Computed values

Within DD-PBE0 on HSE06 geometries, the complex formed by a substitutional Al atom and interstitial Ni in c-Si (charge 0, spin 1/2, about Cs symmetry, nucleus: Si with 1 Ni at 2.32 Å and 4 Si at 2.35 to 2.45 Å, 2.32 Å from the atom with the most spin) is found to have a Voronoi spin population of the atom of 0.060 electrons.